First-principles data

rearranged bare monoclinic ZrO2(001) after adsorption of 5.6 HBr/nm², 1.07 nm² surface cell
functional: r2SCAN+rVV10
remark: a rebuilt layer, which a real surface needn't reach
number of broken back bonds in the cell: 2

tetragonal SrTiO3(001), SrO-ended, hydroxylated and restructured, bearing OH bridged between two Sr as well as lattice OH, with 0.8 HF nm⁻² adsorbed, 1.21 nm² surface cell
functional: r2SCAN+rVV10
remark: a rebuilt layer, which a real surface needn't reach
number of broken back bonds in the cell: 1

initially bare 4H-SiC(11-20) after adsorption of 7.5 Br per nm², 1.07 nm² surface cell
functional: r2SCAN+rVV10
number of broken back bonds in the cell: 0

Ag(111) surface carrying 20.8 adsorbed hydrogen atoms per nm², with no termination before adsorption, 0.86 nm² surface cell
functional: r2SCAN+rVV10
remark: a rebuilt layer, which a real surface needn't reach
number of broken back bonds in the cell: 21

β-Si3N4(0001) (F: 6.0 nm⁻², NH: 6.0 nm⁻²) plus 4.0 adsorbed HF per nm², 1.50 nm² surface cell
functional: r2SCAN+rVV10
remark: a rebuilt layer, which a real surface needn't reach
number of broken back bonds in the cell: 5